{"compound": "CuO(101) surface", "space_group": "#131", "system": "film thickness 10.1 Å", "experiment": "CuO (tenorite, C2/c): work function 5.3 eV", "method": "rev-vdW-DF2", "vacuum work function [eV]": 5.7}